First-principles data

| crystal | symmetry | case | functional | remark | result | measured |
|---|---|---|---|---|---|---|
| Zn2MnTe3 | Cm, #8 | -1.6% uniaxial strain along [100] | DFT-PBE | - | cell length a 7.616 Å; unit-cell parameter b 13.22 Å; unit cell dimension c 4.297 Å; density ρ 5.282 g/cm³; mean NN distance 2.674 Å; d_min(Te–first shell) 2.666 Å | - |
| ordered Ge0.8Si0.2 | C2/m, #12 | +0.8% biaxial strain in the (100) plane | PET-OMat-S (machine-learned potential) | - | average volume per atom 23.4 Å3/atom | - |
| Ag2Li | P-62m, #189 | -3.6% uniaxial strain along [1-100], other dimensions held | RPBE | - | strain energy 5.980 meV/atom; longitudinal stress in uniaxial tension (+) or compression (−) -3.001 GPa | - |
| GaInSc3N5 | I4mm, #107 | +0.5% uniaxial strain along [001] | DFT-PBE | - | average volume per atom 11.7 Å3/atom | - |
| GaS | P-6m2, #187 | +1.5% biaxial strain in the (0001) plane | GW (G0W0 from PBE) | - | calculated minimum direct energy gap 2.303 eV | unstrained GaS (hexagonal layered, P63/mmc): smallest direct gap 3.1 eV |
| CdS | P63mc, #186 | - | DFT-PBE | - | directionally averaged hole effective mass (harmonic mean) 0.308 m_0 | CdS (wurtzite, P63mc): hole mass 0.8 m_e |
| ordered HgS0.5Te0.5 | P3m1, #156 | +2% biaxial strain in the (0001) plane | DFT-r2SCAN | - | cell length a 4.517 Å; unit cell dimension c 14.24 Å; density ρ 7.404 g/cm³; mean NN distance 2.678 Å; d_min(Te–first shell) 2.811 Å; distance from tellurium to the furthest atom in its first coordination sphere 2.850 Å | - |
| SnSi2O6 | C2 | -0.8% biaxial strain in the (001) plane | vdW-DF-cx | - | directionally averaged hole effective mass (harmonic mean) 2.872 m_0; strain energy 0.393 meV/atom; direction-averaged in-plane stress σip (positive for tension) -0.595 GPa | - |
| LiHgB2C2 | P-3m1 | at 6 GPa | PBE+D4 | - | D(E) averaged from about 0.2 eV below to about 0.2 eV above EF 0.239 states/eV per atom | - |
| ordered Sc0.75In0.25N | P4/mmm, #123 | - | DFT (LDA) | - | average volume per atom 11.2 Å3/atom | - |
| AsTaO2Se2 | Cmmm, #65 | on the lattice of VTaO2Se2 | DFT-PBEsol | - | mean NN distance 2.172 Å; average of the 2 shortest interatomic distances from the As site 2.061 Å | - |
| ordered AlP0.5Sb0.5 | R3m, #160 | -1.5% biaxial strain in the (10-10) plane, other dimensions held | PET-OMAD-S (machine-learned potential) | - | softest optical mode frequency at q = 0 (negative if unstable) 63.57 1/cm | - |
| AlGaSc2S6 | R3, #146 | +1% uniaxial strain along [0001] | TPSS | - | calculated bandgap 1.72 eV | - |
| AlIn5P6 | P-4m2, #115 | at 1.5 GPa | DFT-PBEsol | - | directionally averaged hole effective mass (harmonic mean) 0.179 m_0 | - |
| Mg7CaSi4 | P-43m, #215 | - | DFT-PBE | - | heat of formation -0.18 eV per atom | - |
| BiBa4Sb | I4mm, #107 | - | DFT (LDA) | - | calculated bandgap 0.00 eV | - |
| Mo2HfN3 | P-3m1, #164 | - | PET-OMat-S (machine-learned potential) | - | heat of formation -0.70 eV per atom | - |
| NbTa2VO8 | Cmm2, #35 | +1% biaxial strain in the (001) plane | DFT-PBEsol | - | calculated bandgap 0.00 eV | - |
| delafossite LuAgO2 | R-3m | - | DFT-PBE | - | calculated bandgap 2.12 eV | - |
| Al2GaP3 | P3m1, #156 | -1% biaxial strain in the (11-20) plane | DFT (LDA) | - | electron band mass 0.34 m_0 | - |
| PdPtFe2 | P4/mmm, #123 | -3% biaxial strain in the (100) plane | DFT-PBE | - | D(E) averaged from about 0.2 eV below to about 0.2 eV above EF 0.627 states/eV per atom; mean magnitude of the group velocity on the Fermi surface 4.168 10⁵ m/s; spin polarisation in the vicinity of the Fermi level -49.19 %; maximum atom-resolved spin moment 2.893 Bohr magnetons | - |
| ordered GeS0.25Se0.75 | Pm, #6 | - | DFT (LDA) | - | directionally averaged hole effective mass (harmonic mean) 1.475 m_0 | - |
| PtSe2 | - | freestanding sheet, +0.5% uniaxial strain in its plane, at right angles to a shortest lattice vector | HSEsol | - | conduction band minimum below the vacuum level 4.31 eV | - |
| ordered W0.5Mo0.5N | P3m1, #156 | - | DFT (LDA) | - | D(E) averaged from about 0.2 eV below to about 0.2 eV above EF 0.616 states/eV per atom | - |
| zinc-blende Si0.5Ge0.5 | - | +5.4% shear strain between [110] and [001] | PBE0 | - | calculated minimum direct energy gap 2.674 eV | - |
| VZr3O8 | Pm-3m, #221 | at 2 GPa | DFT-HSE06 | - | maximum atom-resolved spin moment 1.008 Bohr magnetons | - |
| HgZnS2 | R3m | - | PET-OMat-S (machine-learned potential) | without LO-TO splitting | highest optical phonon frequency at Γ 307 1/cm | - |
| PbZnSSe | P3m1 | on the lattice of PbCdSSe | DFT-PBE | - | mean NN distance 2.650 Å; average of the 6 shortest interatomic distances from the Zn site 2.823 Å | - |
| MoRuN2 | P-3m1, #164 | - | MACE-MPA-0 (machine-learned potential) | - | heat of formation 0.10 eV per atom | - |
| B4N3P | Cm, #8 | - | DFT-r2SCAN | - | directionally averaged hole effective mass (harmonic mean) 0.343 m_0 | - |
| TaSbO5 | I4mm, #107 | at 7.5 GPa | HSE06@PBE | - | calculated minimum direct energy gap 3.795 eV | - |
| LaNaS2 | I41/amd, #141 | started as I41/amd | DFT-HSE06 | - | calculated minimum direct energy gap 3.300 eV | - |